DFT results

Task: estimate the r2SCAN meta-GGA result for trigonal H6 K1 Rh1 Zn1 in P312.
Answer: zz component of the Zn electric-field-gradient tensor in its principal axis system 9.61 ×10²¹ V/m², Zn quadrupolar asymmetry parameter ηQ 0.00, absolute value of the nuclear quadrupole coupling constant of zinc 28.4 MHz, highest Zn NQR frequency 8.51 MHz, zz component of the H electric-field-gradient tensor in its principal axis system 1.06 ×10²¹ V/m² and H quadrupolar asymmetry parameter ηQ 0.44

Task: estimate the r2SCAN meta-GGA result for orthorhombic Ba1 Mg6 Sr6 in Immm.
Answer: ρλ figure of merit along the worst transport axis 25.4 ×10⁻¹⁶ Ω m²

Q: What does r2SCAN meta-GGA give for tetragonal Fe4 La1 Sn6 in I-42m?
A: The avg. Bader vol. (La) is 23.2 Å3, the avg. Bader vol. (Fe) is 13.7 Å3 and the avg. Bader vol. (Sn) is 25.7 Å3.

Q: What does r2SCAN meta-GGA give for tetragonal Cd1 Na2 S4 Si1 in I-4?
A: The non-SOC r2SCAN band gap is 3.25 eV.

Q: What does r²SCAN+rVV10 give for orthorhombic Ho5 Pd1 Sb2 in Pnma?
A: The local magnetic moment on Pd excluding 4f moments is 0.03 μ_B.

Task: estimate the r2SCAN meta-GGA result for Mg2VPd8 in C2/m.
Answer: V-3d N(EF) per eV per V atom 1.77 and Pd-4d N(EF) per eV per Pd atom 0.37

Task: estimate the r²SCAN+rVV10 result for BaCdS2 in Pnma.
Answer: avg. Bader vol. (Ba) 26.3 Å3, avg. Bader vol. (Cd) 19.2 Å3 and avg. Bader vol. (S) 29.8 Å3

Q: What does r2SCAN meta-GGA give for orthorhombic Hf1 Mo1 V2 in Immm?
A: The logarithmic volume derivative of the magnetic moment is 4.45 and the bulk modulus of elasticity is 125 GPa.